Simulation summary

## NaAgGa2S4 in I-4
r2SCAN results
basal-plane hole effective mass: 2.0 m_e
hole effective mass along the c axis: 9.5 m_e

## Rb2Re3Se6 in C2/c
r²SCAN+rVV10 results
hole effective mass along [010]: 0.61 m_e
m$_h$* (⊥ ab plane): 2.9 m_e
hole mass along the a-axis: 14 m_e

## Sr$_{14}$Fe$_{14}$O$_{39}$ in P1, no. 1
r²SCAN+U results
effective hole mass along a direction 7 degrees from the crystallographic b axis: 2.5 m_e
m$_h$* (7° from a*): 6.3 m_e
valence-band hole effective mass at an angle of 5° to the reciprocal axis c*: 40 m_e

## La$_7$CoCl$_{12}$ in R-3, no. 148
r²SCAN+rVV10 results
basal-plane hole effective mass: 2.4 m_e
hole effective mass along the c axis: 7.3 m_e

## K2As in R-3m
r²SCAN+rVV10 results
basal-plane hole effective mass: 3.4 m_e
hole effective mass along the c axis: 2.6 m_e

## ordered In$_{0.5}$Al$_{0.5}$Se in P-1, no. 2
r²SCAN+rVV10 results
effective hole mass along a direction 21 degrees from the crystallographic b axis: 0.23 m_e
hole effective mass at 9 degrees from the crystallographic a direction: 0.31 m_e
valence-band hole effective mass at an angle of 6° to the reciprocal axis c*: 1.9 m_e

## Sm$_6$RuO$_{12}$ in R-3, no. 148
r2SCAN results
basal-plane hole effective mass: 3.9 m_e
hole effective mass along the c axis: 4.7 m_e

## Ag$_2$NiMn$_2$S$_6$ in C2/m, no. 12
r2SCAN results
hole effective mass along [010]: 0.89 m_e
hole effective mass at 4 degrees from the crystallographic a direction: 1.3 m_e
valence-band hole effective mass at an angle of 4° to the reciprocal axis c*: 15 m_e

## BaCaCdAs$_2$ in Cmc2$_1$, no. 36
r²SCAN+rVV10 results
hole effective mass along the c axis: 0.32 m_e
hole mass along the a-axis: 0.51 m_e
hole effective mass along [010]: 0.88 m_e

## C$_{14}$H$_{12}$N$_2$NiO$_4$ in P2$_1$/c, no. 14
r²SCAN+rVV10 results
hole mass along the a-axis: 1.5 m_e

## Ba4NiRe2O12 in R-3m
r²SCAN+U results
basal-plane hole effective mass: 2.4 m_e
hole effective mass along the c axis: 7.5 m_e

## Rb$_2$RhAgH$_6$ in P-3m1, no. 164
r2SCAN results
basal-plane hole effective mass: 4.0 m_e
hole effective mass along the c axis: 0.87 m_e

## CdInF$_5$ in C2/c, no. 15
r2SCAN results
m$_h$* (⊥ bc plane): 0.82 m_e
hole effective mass along [010]: 5.6 m_e
hole effective mass along the c axis: 14 m_e

## BaV$_{13}$O$_{18}$ in P1, no. 1
r²SCAN+U results
effective mass of holes in the [111] direction: 12 m_e

## KV$_5$S$_8$ in Cm, no. 8
r2SCAN results
hole effective mass along [010]: 1.2 m_e
hole mass along an axis tilted 2° from [10−1]: 1.8 m_e
valence-band hole effective mass at an angle of 25° to the reciprocal axis c*: 6.0 m_e

## delta1-LiZnPO$_4$
r2SCAN results
hole mass along the a-axis: 2.5 m_e
hole effective mass along the c axis: 5.4 m_e
hole effective mass along [010]: 12 m_e

## Sn$_3$WO$_6$ in C2/c, no. 15
r²SCAN+rVV10 results
hole effective mass along [010]: 3.3 m_e
valence-band hole effective mass at an angle of 20° to the reciprocal axis c*: 3.3 m_e
hole effective mass at 20 degrees from the crystallographic a direction: 14 m_e

## RbSb$_2$S$_4$ in P-1, no. 2
r²SCAN+rVV10 results
hole effective mass at 22 degrees from the crystallographic a direction: 0.80 m_e
hole mass along an axis tilted 19° from [011]: 0.99 m_e
hole mass along an axis tilted 7° from [1−11]: 2.9 m_e

## CsHgNiF$_6$ in Imma, no. 74
r²SCAN+U results
hole effective mass along [010]: 1.4 m_e
hole effective mass along the c axis: 13 m_e
hole mass along the a-axis: 20 m_e

## horváthite-(Y) (NaY(CO$_3$)F$_2$)
r2SCAN results
hole mass along the a-axis: 1.6 m_e

## La$_3$NdO$_4$Se$_3$ in Amm2, no. 38
r2SCAN results
hole mass along the a-axis: 0.22 m_e
hole effective mass along [010]: 2.1 m_e
hole effective mass along the c axis: 10 m_e

## SrHfSi2O7 in P21/c, no. 14
r2SCAN results
hole effective mass along the c axis: 2.3 m_e
hole effective mass along [010]: 4.9 m_e

## KMoSbO$_6$ in Ima2, no. 46
r2SCAN results
hole mass along the a-axis: 2.1 m_e
hole effective mass along [010]: 2.4 m_e
hole effective mass along the c axis: 3.8 m_e

## Bi$_{25}$O$_{38}$ in P1, no. 1
r2SCAN results
hole mass along an axis tilted 7° from [1−10]: 21 m_e
hole mass along an axis tilted 8° from [110]: 39 m_e